Calculated properties

## W2Mo3S4Se6 (Cm, No. 8)
HSE12s results
remark: doubtful
CBM effective mass: 0.66 m0

## Sr2SI2 (C2/m)
rVV10 results
remark: doubtful
CBM effective mass: 0.83 m0